DFT results

[r²SCAN] barium scandium oxide (Ba3Sc4O9) (R-3, No. 148), (01-12)-oriented surface, terminated by a half-occupied layer of BaO over O: surface energy σ = 0.94 J/m²